PBE+D3(BJ) predicts that hexagonal CrS4V in P-6m2 (+1.5% biaxial strain in the (0001) plane, other dimensions held) has a magnetic moment of 0.12 μB per atom.